## amorphous SiO₂ surface with 4.1 OH groups per nm², band of the rock of CH3 bonded to O (mixed with the O-C stretch of CH3 bonded to O; 5 modes per cell) at the reacting site after the step O-H* + O-Hf(OMe)3* → (O)2Hf(OMe)2* + MeOH (earlier: Hf(OMe)4 monomer binds at O-H and loses OMe as MeOH), A_cell = 1.5 nm²
rev-vdW-DF2 results
remark: such values missed their lab check in r2SCAN+rVV10; one small patch, and a learned potential made the glass; the product may have lower forms
harmonic wavenumber (intensity-weighted mean): 1145 cm-1